Calculated properties

| compound | case | method | remark | result |
|---|---|---|---|---|
| silicon vacancy near the interface of SiO2 with the (001) surface of relaxed Si0.5Ge0.5 | 0.8 Å into the Si0.5Ge0.5 from interface 2, at a site bonded to 1 Ge + 2 O + 1 Si | TASK | one site in one model; one charge is only metastable; includes a wider rearrangement of the stack; the same calculation in HSE06 missed its lab check | (+2/+1) charge transition level above the VBM of Si0.5Ge0.5 -0.47 eV; (+1/0) charge transition level above the VBM of Si0.5Ge0.5 -0.31 eV |
| Si dangling bond (backed by one Ge, one O and one Si) with Sb in place of the Si near the interface of HfO2/SiO2 on Si0.5Ge0.5(001) strained to Si | 0.6 Å beneath interface 1 in Si0.5Ge0.5, upper (001) Si0.5Ge0.5–SiO2 interface | TASK | one site in one model; one charge is only metastable; the same calculation in HSE06 missed its lab check | (0/-2) charge transition level above the VBM of Si0.5Ge0.5 0.82 eV; (-1/-2) charge transition level above the VBM of Si0.5Ge0.5 0.94 eV |
| N on Ge's site with added H near the interface of pseudomorphic Si0.5Ge0.5 on Si(001) | 3.1 Å into the Si0.5Ge0.5 from interface 1 | HISS | one site in one model; one charge is only metastable; the passivant doesn't stay bonded at the defect; the same calculation in HSE06 missed its lab check | (-1/-2) charge transition level above the VBM of Si0.5Ge0.5 1.50 eV |